Within r²SCAN, the amorphous Al2O3/Cd3Hf interface (remark: a learned potential made the glass; this method failed a lab check: effective work function on HfO₂) is found to have an EWF of 3.613 eV.
Within r²SCAN, the amorphous SiO2/Ni3Zn interface (remark: a learned potential made the glass) is found to have an EWF of 4.155 eV, a vacuum work function of the separated metal slab of 4.382 eV and an unrelaxed W_sep of 0.590 J/m^2.
Fm-3m Rh2P(100) on Im-3m Cs(100) was studied in r2SCAN+rVV10, where its W_sep equals 1.25 J/m^2, its shortest film–substrate distance equals 2.88 angstrom and its contact potential V_c equals 2.58 eV.
Within r2SCAN+rVV10, a PtTe(0001)/monoclinic HfO2(10-1) junction (remark: this method failed a lab check: work of separation) is found to have a W_sep of 0.50 J/m^2.
Within a dielectric-dependent hybrid + SOC, the interface of SrZrO3 with Sr0.5Pb0.5HfO3, strained to Sr0.5Pb0.5HfO3 (001) is found to have a valence band offset ΔE_v (positive if lower in Sr0.5Pb0.5HfO3) of -1.224 eV, a theoretical bandgap of SrZrO3 of 5.918 eV and a theoretical bandgap of Sr0.5Pb0.5HfO3 of 4.271 eV.
Within r2SCAN+rVV10 with HSE06 band edges, CuInS2(110) on a LaOF(100) substrate is found to have a valence band offset ΔE_v (positive if lower in LaOF) of 2.47 eV and a conduction band offset ΔE_c (positive if lower in LaOF) of -2.74 eV.
Within r2SCAN+rVV10, a Ta2Si(112)/Ti2C(111) junction is found to have a W_sep of 4.78 J/m^2, a shortest film–substrate distance of 2.07 angstrom and a contact potential V_c of -0.92 eV.
a PrMg2(100)/AlGaAs2(001) [zincblende (100)] junction was studied in r2SCAN+rVV10 (remark: this method failed a lab check: work of separation), where its W_sep equals 1.95 J/m^2.